| Crystal | Space group | Case | Theory | Remark | Result | experimental value |
|---|---|---|---|---|---|---|
| Nb$_{2}$CN | Imm2, #44 | $\mathrm{V_{C}}$ (q = 0) center, 32-atom cell, chemical potentials of the pure elements | PBEsol | - | E$_{f}$ 1.6 eV | - |
| NaLiCr$_{2}$F$_{8}$ | Immm, #71 | $\mathrm{Co_{Cr}}$ center, 1 of 6 replaced | r2SCAN | doubtful: it includes the strain energy of another functional's geometry | energy of substitution 3.6 eV | - |
| AlBN$_{2}$ | P3m1, #156 | (11-20) surface, 7.1 Å thick film | PBE | - | CBM depth below vacuum 2.9 eV | - |
| rock-salt lanthanum monoantimonide | Fm-3m, #225 | $\mathrm{Ba_{La}}$ center, 1 of 16 replaced | PBEsol | - | unit-cell parameter a 6.481 angstrom; avg. dopant–NN distance (6 neighbors) 3.336 angstrom; volumetric strain based on volume per atom 1.375 % | - |
| Fe3Ag | Pm-3m | - | PBEsol | - | E$_{f}$ 0.4 eV atom⁻¹ | - |
| indium metal (In) | - | film, in (001) orientation,, film thickness ~13 Å | rSCAN | - | electron work function 4.1 eV | - |
| ferroelectric lithium metatantalate | R3c, #161 | $\mathrm{V_{Li}}$ (q = 0) center, 40-atom cell, chemical potentials of the pure elements | MACE-MPA-0+D3(BJ) (machine-learned potential) | - | E$_{f}$ 3.8 eV | - |
| CoNiSi$_{4}$ | C2/m, #12 | (110) surface, 10.8 Å thick film | PBEsol | - | electron work function 5.1 eV | - |
| TiPdSi$_{2}$ | P2$_{1}$/m, #11 | (010) surface, 5.3 Å thick film | vdW-DF-cx | - | electron work function 4.4 eV | - |
| ScZnAlO4 | R3m | (11-20) surface, 4.8 Å film | MACE-MPA-0 (machine-learned potential) | - | surface energy per unit area 1.2 J m-2 | - |
| TiMoN | I-4m2 | - | MACE-MPA-0 (machine-learned potential) | - | E$_{f}$ -0.9 eV atom⁻¹ | - |
| SnSb$_{2}$S$_{2}$Te$_{2}$ | R-3m, #166 | $\mathrm{V_{Sb}}$ (q = 0) center, simulation box of 28 atoms | LDA | - | density of states N(E) averaged over approximately E$_{F}$ ± 0.4 eV 0.385 states/eV per atom | - |
| GeSi$_{5}$N$_{8}$ | I-4, #82 | $\mathrm{Bi_{Si}}$ center (site 2 of 2), 1 of 10 replaced | MACE-MPA-0 (machine-learned potential) | - | energy of substitution 5.3 eV | - |
| LaBiO$_{2}$I$_{2}$ | - | $\mathrm{As_{Bi}}$ center in a sheet, 1 of 4 replaced | PBE+rVV10L | doubtful | VBM depth below vacuum 6.4 eV | - |
| K3PtO2 | P42/mnm | (100) surface, 9.4 Å film | PBE | - | electron work function 2.5 eV | - |
| Au$_{2}$In$_{3}$Sb | R3m, #160 | $\mathrm{Ag_{Au}}$ center (next to 5 In and 3 Sb), 1 of 8 replaced | MACE-MPA-0 (machine-learned potential) | - | energy of substitution 0.5 eV | - |
| Ga$_{5}$P$_{2}$As$_{2}$Sb | R3m, #160 | (11-20) surface, 8.1 Å thick film | LDA | - | VBM depth below vacuum 5.1 eV | - |
| Al$_{3}$GaTeSeS$_{2}$ | - | 2D form | PBEsol | doubtful | CBM depth below vacuum 3.9 eV | - |
| Ge5STe4 | Cm | - | LDA | - | calculated smallest direct gap 0.630 eV | - |
| Ni3Sn2 | Pnma | - | r2SCAN | doubtful: it includes the strain energy of another functional's geometry | E$_{f}$ -0.2 eV atom⁻¹ | Ni3Sn2 (phase not stated): formation enthalpy = -157 kJ/mol, or -0.325 eV/atom (298 K) |
| ReSTe | F-43m | (001) surface, 15.1 Å film | PET-OMat-S (machine-learned potential) | - | surface energy per unit area 0.6 J m-2 | - |
| lanthanum trialuminide (LaAl$_{3}$) | - | film, in (0001) orientation,, ≈9 Å thick, Al → Au substitution at the outermost Al sites | LDA | - | electron work function 3.8 eV | - |
| In$_{2}$GaSn$_{3}$ | I-4m2, #119 | - | PBE | doubtful: the cell is unstable against strain in DFT | elastic stiffness c11 -54.39 GPa; elastic stiffness c12 160.0 GPa; elastic stiffness c13 25.86 GPa; elastic stiffness c33 66.79 GPa; elastic stiffness c44 -10.70 GPa | - |
| Mg$_{2}$Zn$_{3}$O$_{5}$ | R3m, #160 | - | PBE | - | unit-cell parameter a 3.266 angstrom; c lattice constant 39.88 angstrom | - |